First-principles data

formula  symmetry  system  functional  remark  result
isolated system of one neutral chlorine atom and one neutral cadmium atom  -  CM-frame energies, classical scattering off the repulsive wall of the lowest electronic state found  scalar-relativistic ωB97M-V  not checked against measurements  σMT(E = 100 eV) 4.03 Å²; σMT(E = 300 eV) 2.44 Å²; σMT(E = 1000 eV) 1.31 Å²
amorphous indium gallium zinc oxide with an atomic ratio of In:Ga:Zn = 5:1:3  -  In atom (bonded to 5 O at 2.04 to 2.16 Å), defect-free quenched configuration #2  r2SCAN meta-GGA  such values missed their lab check, which had only other elements; a learned potential made the glass  ¹¹⁵In nuclear quadrupole coupling constant (C_Q) 128 MHz; asymmetry parameter of the nuclear quadrupole interaction 0.87
S at the Σ19 (331)[1-10] symmetric tilt grain boundary in fcc Cu  -  interstitial dopant, areal concentration 0.9×10¹⁸ m⁻²  r2SCAN meta-GGA  -  shortest S-Cu contact 2.20 angstrom; Bader charge qB of the S impurity -0.82 e; extra boundary-normal displacement of the grains compared with the clean boundary (positive = expansion) 0.14 angstrom
aqueous [Fe(C3H4N2)(H2O)5]³⁺  -  octahedral, sextet, ligand bound by 1 ring N, protonated at ring N; ligand, in any protonation state: imidazole  ωB97M-V/SMD//B3LYP-D4 with no outer waters  -  energy of the highest occupied molecular orbital -9.725 eV; lowest virtual orbital energy εL (possibly a diffuse state) -2.534 eV; implicit solvation energy -1771.1 kJ mol⁻¹; molecular dipole moment referenced to the center of mass 10.14 D
unmodified Cu2O (111) surface  -  ordered monolayer of the phosphonic acid C18H39O3P (R-PO(OH)2 → RPO3H* + H*, R = octadecyl, H* on a surface anion)  BEEF-vdW on rev-vdW-DF2 geometries  not checked against measurements; a non-stoichiometric surface may be more stable; a small difference, which magnifies errors; at one density or more, not every molecule is bonded to the surface; at one density or more, protons moved, so the layer isn't quite the equation's product; at one density or more, includes a rearrangement of the surface  reaction energy per additional molecule as coverage goes from 3.23 to 4.84 nm⁻² (negative if favourable) -1.5 eV
acetone adsorbed on bare Si(100), with buckled dimers (p(2×2))  -  molecularly adsorbed at 0.85 per nm²  rev-vdW-DF2//r²SCAN+rVV10  the same calculation in r2SCAN+rVV10 missed its lab check  adsorption energy E_ads (negative = exothermic) -2.03 eV
CuAu-I ordered InGaAs2  P-4m2  Ni migration by the interstitial mechanism, an ordered alloy, path: the lowest for long-range travel, charge 0  r2SCAN meta-GGA  a rival form or path lies close; not checked against measurements  lowest eigenvalue of the saddle-point elastic dipole tensor relative to the orientation-averaged ground state (positive for lattice expansion) -1.4 eV; ΔP2 (ΔP1 ≤ ΔP2 ≤ ΔP3), principal values of the saddle-point elastic dipole minus the orientation-averaged ground-state dipole, positive = expansive -0.8 eV; highest principal value of the activation elastic dipole tensor (saddle point minus orientation-averaged ground state, positive for expansion) 1.1 eV
decomposition of chemisorbed OH into hydrogen and oxygen adatoms on Ir(111) pre-covered with 5.8 oxygen atoms per nm²  -  slab cell with a surface area of 1.03 nm²  harmonic transition-state theory on r²SCAN+rVV10//rev-vdW-DF2  the same calculation in rev-vdW-DF2 missed its lab check on clean surfaces' barriers; the barrier may be too high, as the path starts above the reactants' lowest state  200 °C forward rate constant, log10(k/s⁻¹) -1.8; 300 °C forward rate constant, log10(k/s⁻¹) 0.7; 400 °C forward rate constant, log10(k/s⁻¹) 2.4; log10 of the reverse reaction rate per site in s⁻¹ at unit coverages and 300 °C 1.4
Pt  Fm-3m  free-standing 1.26 nm diameter [110] nanowire, 23 atoms per repeat  RPBE on rescaled PBEsol geometries  -  g(EF), electronic density of states per atom at the Fermi level 1.73 states/(eV atom)
ZnInGaO4  R3m  silicon dopant on a zinc site (Si_Zn), growth conditions chosen to minimise the dopant's formation energy, chemical potentials of -3.15 eV (Si) and -0.21 eV (Zn) referenced to the elements  r²SCAN with HSE06 band edges + a hydrogenic model with r²SCAN's band mass  not checked against measurements  defect formation energy at the valence band maximum (q = +1) -2.29 eV; defect formation energy at the valence band maximum (q = 0) 0.70 eV
decomposition of adsorbed SiI3N(C(CH3)(NCH3))(CH3) to adsorbed N,N'-dimethylacetamidinate and adsorbed SiI3 over the Ni/Si-terminated (111) surface of NiSi  -  Me-amd: N,N'-dimethylacetamidinate  rev-vdW-DF2  this method missed its lab check; a lower, chelated state may have been missed; a lower path, on which other bonds change too, may exist; only an estimate, as no saddle converged  activation energy (Ea) relative to the adsorbed reactant state 0.72 eV
GaN(0001) with 75% of the surface Ga atoms terminated by OH and 25% by H2O, after adsorption of 1.0 HCl/nm²  -  1.05 nm² slab cell  r²SCAN+rVV10  from a provisional projection; the polar slab has an unscreened field; the starting surface has a lower form  mean Cl-Ga ICOHP for added Cl bonded to 1 Ga -6.35 eV; average covalent bond order ICOBI between Cl and Ga for newly added Cl bonded to 1 Ga 0.78
sapphire (Al2O3)  -  oxygen vacancy complexed with a silicon dopant on an aluminum site (V_O–Si_Al), charge -2, spin 1/2, about C1 symmetry, nucleus: O with 3 Al at 1.78 to 1.85 Å, 2.37 Å from the atom with the most spin  HSE06 hybrid DFT  the sign means little, as η is near 1  electric quadrupole interaction constant eQV_zz/h of O-17 -2.28 MHz; nuclear quadrupole coupling asymmetry η 1
reaction [Sc(H2O)7]³⁺ + C3H2O4²⁻ ⇌ [Sc(C3H2O4)(H2O)4]⁺ + 3 H2O in aqueous solution  -  ligand, in any protonation state: malonate  ωB97M-V/SMD//B3LYP-D4 with no outer waters  this method missed its lab check; the method's mean absolute error on like measurements is 8.1 log units  log K for binding at 25 °C 22.3; ΔG° of reaction at 25 °C -127.3 kJ mol⁻¹
polar orthorhombic (Pca21) Hf0.5Zr0.5O2 with La on 6.25% of the cation sites and compensating vacancies on 1.56% of the O sites  -  (001) film at +2% biaxial strain, one quasi-random Hf15Zr15La2O63 cell, single domain, axis 1 the long one and 3 along the polarization as counted from fluorite  r2SCAN meta-GGA  not checked against measurements  elastic stiffness constant C44 78 GPa; elastic stiffness constant C55 46 GPa; elastic stiffness constant C66 82 GPa
a Si dangling bond (backed by two Si and one O) with added OH near the interface of Al2O3 on Si(001)  -  0.6 Å into the Si from interface 2, the lower (001) face of Si against Al2O3  r2SCAN meta-GGA  one site in one model; the site was built around H, so may be tight; a lower structure may be missing; the passivant also bonds to other atoms; not checked against measurements  free-radical OH binding energy (positive for binding), total charge 0 unchanged 5.22 eV; binding energy (positive if bound) relative to a free OH radical (Fermi level at the VBM of Si) 5.22 eV; binding energy (positive if bound) relative to a free OH radical (Fermi level at mid-gap of Si) 5.12 eV; binding energy (positive if bound) relative to a free OH radical (Fermi level at the CBM of Si) 4.74 eV